DFT results

Hf3Zr2TiAg6 in Cmm2 by PBEsol => density of states within about 0.4 eV of the Fermi energy 0.543 states/eV per atom
Ba2Ag4Sn3As in P-4m2 by GAM => average volume per atom 29 Å³/atom
VSiC2 in P3m1, +1% uniaxial strain along [11-20], other dimensions held by r2SCAN+D3(BJ)-ATM => density of states within about 0.4 eV of the Fermi energy 0.363 states/eV per atom
Pb2SnS3 in Immm, initial space group Imm2 by SevenNet-0 (machine-learned potential) => Voigt–Reuss–Hill shear modulus 21.04 GPa, polycrystalline Young's modulus (Hill) 55.31 GPa, Hill-averaged Poisson ratio 0.315, polycrystalline longitudinal sound velocity 3.432 km/s, v_t (polycrystal) 1.785 km/s, elastic Debye temperature θ_D 199.8 K
Y3Ru2Al in P4/mmm by HSE06 => density of states within about 0.2 eV of the Fermi energy 0.430 states/eV per atom, Voigt–Reuss–Hill shear modulus 50.82 GPa, polycrystalline Young's modulus (Hill) 129.1 GPa, elastic stiffness constant C11 177.2 GPa, elastic stiffness constant C12 57.84 GPa, elastic stiffness constant C13 62.72 GPa
C9H7As3 in P-1 by r²SCAN (remark: doubtful) => effective mass of electrons 1.36 m_e
Fe6C3N2 in R-3m by MACE-MPA-0 (machine-learned potential) (remark: doubtful: it relaxed to a cell whose proportions differ from the given one's by over 8%) => lowest optical phonon frequency at Γ (imaginary shown as negative) 32.11 cm⁻¹
YAlTa2O8 in P2 by r2SCAN+rVV10 => calculated energy gap 4.2 eV
FeIr4Zn2Sn in P4/mmm by PBEsol => lowest optical phonon frequency at Γ (imaginary shown as negative) 73.88 cm⁻¹
CaIr2In9 in P6/mmm, lattice fixed to that of BaIr2In9 by vdW-DF-cx => density of states within about 0.4 eV of the Fermi energy 0.337 states/eV per atom
NiCo3Si8 in Cmmm, -2.4% (001) biaxial strain, out-of-plane dimension fixed by PET-OMAD-S (machine-learned potential) => energy difference ΔE with respect to the unstrained lattice 19.59 meV/atom, average in-plane normal stress (+ tensile, − compressive) -10.66 GPa
MgTa2S4 in Imm2, at 4 GPa by PET-MAD-S 1.6 (machine-learned potential) => bulk modulus B_0 100 GPa